We ran hybrid DFT (HSE06) on ordered In$_{0.6}$Al$_{0.4}$Sb (11-20) (space group R3m) (6.8 Å film) and found that its specific surface energy is 0.50 J/m².
When a neutral Ge vacancy (5-fold site) in Ba2Pt4NiGe3 (space group P-4m2) (30-atom cell) is calculated with DFT (r2SCAN), the average outward displacement of the defect's nearest neighbors is 0.384 Å and the largest displacement magnitude among host-lattice atoms is 0.580 Å.